| crystal | space group | case | theory | remark | result |
|---|---|---|---|---|---|
| YScCu | I4mm | (110) face, thickness t = 11.7 Å | r2SCAN+D3(BJ)-ATM | - | E_surf 1.3 J/m² |
| Sr3AlO | Pm-3m | Cl_{O} defect, 1 of 8 replaced | DFT (PBEsol) | - | substitution energy 2.5 eV |
| SnPb2TeO4Br2 | Amm2 | - | DFT (PBEsol) | - | S-wave velocity of the polycrystalline material 1.822 km s⁻¹; θD from the mean sound velocity 224.3 K |
| Cu11Al | P-62m | - | HSEsol | - | density of states within about 0.4 eV of the Fermi energy 0.231 states/eV per atom |
| Ti5Ga11 | P4mm | - | MACE-MPA-0 (machine-learned potential) | - | Hill-averaged shear modulus GH 55.82 GPa; Hill Young's modulus EH 142.5 GPa; c11 173.9 GPa; c12 84.86 GPa; c13 68.45 GPa; c33 166.5 GPa |
| ordered Cd0.4Hg0.2Zn0.4S | Cm | neutral Hg_{Zn} defect (site 2 of 2), 30-atom supercell, elemental reference states | HSE06 hybrid DFT | doubtful: it includes the strain energy of another functional's geometry | ΔEf 1.5 eV |
| Ti4GaGe7 | C2 | Si_{Ge} defect (site 1 of 5), 1 of 28 replaced | SevenNet-l3i5 (machine-learned potential) | - | substitution energy -0.1 eV |
| MgNbGa2 | P4/mmm | Zn_{Mg} defect, 1 of 8 replaced | r2SCAN+rVV10 | - | substitution energy -0.1 eV |
| MnCrAlO4 spinel | Imma | - | r2SCAN+rVV10 | - | highest spin magnetic moment among all atomic sites 4.133 μ_B |
| MgHg2S3 | Cmc21 | - | N12 | doubtful | ε∞ (isotropic average) 6.534; directionally averaged long-wavelength refractive index 2.556 |
| A15 Ta3Au | Pm-3n | Na_{Au} defect, 1 of 8 replaced | r2SCAN meta-GGA | - | substitution energy 3.9 eV |
| Co2CuAl3 | P4/mmm | (110) surface, 4.0 Å film | SOGGA | - | density of states within about 0.2 eV of the Fermi energy 0.764 states/eV per atom; highest spin magnetic moment among all atomic sites 0.733 μ_B |
| Ti3Fe | C2/m | - | optPBE-vdW | - | calculated band gap Eg 0.0 eV |
| ordered Ga0.75Al0.25P0.75As0.25 | Pmm2 | Pb_{Al} defect, 1 of 4 replaced | HSE06 hybrid DFT | doubtful: it includes the strain energy of another functional's geometry | substitution energy 2.9 eV |
| Co3Si | P63/mmc | Ge_{Si} defect, 1 of 6 replaced | r2SCAN meta-GGA | - | density of states within about 0.4 eV of the Fermi energy 1.081 states/eV per atom |
| Pt2Ag | P3 | Co_{Pt} defect (site 1 of 4), 1 of 24 replaced | DFT (PBEsol) | - | substitution energy 0.5 eV |
| Fe2PtPd | P2/m | Ni_{Pt} defect, 1 of 8 replaced | HSE06 hybrid DFT | doubtful: the cells may be in different spin or electronic states, so their differences needn't come from the stated change | density of states within about 0.4 eV of the Fermi energy 0.296 states/eV per atom; near-EF spin polarization -39.92 %; total spin moment per cell 59.24 μ_B; highest spin magnetic moment among all atomic sites 3.605 μ_B |
| PbN3Br | Pnma | (010) surface, 6.3 Å film | DFT (PBEsol) | - | E_surf 0.2 J/m² |
| half-Heusler TiPtGe | F-43m | Be substituting for Pt, 1 in 8 | r2SCAN meta-GGA | - | calculated max. energy gap near EF 0.549 eV; calculated energy gap between occupied and unoccupied states 0.099 eV |
| V2Ru2Ga | Cmcm | (110) face, thickness t = 5.9 Å | OFR2 | doubtful: it includes the strain energy of another functional's geometry | E_surf 2.8 J/m² |
| ordered Cd0.25Zn0.75Se0.75Te0.25 | P3m1 | (11-20) face, thickness t = 6.2 Å | HSE06 hybrid DFT | - | calculated min. direct gap 2.760 eV |
| dititanium carbide | I41/amd | Ru_{Ti} defect, 1 of 16 replaced | DFT (PBEsol) | - | lattice constant a 5.996 Å; c lattice constant 8.506 Å; ⟨dNN⟩ (dopant site, 3-fold coordination) 2.068 Å; volumetric strain based on volume per atom -2.106 % |
| Ag2GeS2Te | Imm2 | (010) face, thickness t = 17.8 Å | PBEsol+D3(BJ) | doubtful: it includes the strain energy of another functional's geometry | E_surf 0.5 J/m² |
| ordered CaMg5Al0.5Ga1.5 | C2 | - | DFT (PBEsol) | - | mean Ga–neighbor distance (9 nearest neighbors) 2.904 Å; mean Al–neighbor distance (9 nearest neighbors) 2.941 Å |
| VNi2Si3 | P-4m2 | Nb_{V} defect, 1 of 4 replaced | r2SCAN meta-GGA | - | density of states within about 0.4 eV of the Fermi energy 0.551 states/eV per atom |
| BaAu5 | P6/mmm | (10-10) face, thickness t = 12.0 Å | r2SCAN+rVV10 | doubtful: it includes the strain energy of another functional's geometry | E_surf 1.2 J/m² |
| Sc4Pd4SnPb | P4/m | - | r2SCAN meta-GGA | - | calculated band gap Eg 0.0 eV |
| HfTiSnS6 | Cm | two-dimensional (2D) nanosheet, 2L | HISS | - | electron band mass 0.47 m0 |
| VMoMn4 | F-43m | - | AM05 | - | density of states within about 0.4 eV of the Fermi energy 1.451 states/eV per atom |
| ordered ZnS0.625Se0.375 | Pmm2 | neutral V_{Se} defect (site 2 of 2), 32-atom supercell, elemental reference states | AM05 | doubtful: it includes the strain energy of another functional's geometry | ΔEf 3.6 eV |
| W2Mo4C5Si | P3m1 | Sb substituting for Si, 1 in 4 | DFT (PBEsol) | - | density of states within about 0.4 eV of the Fermi energy 0.385 states/eV per atom |
| Zr4TiZn | Cmmm | (010) surface, 12.9 Å film | HISS | - | calculated band gap Eg 0.0 eV |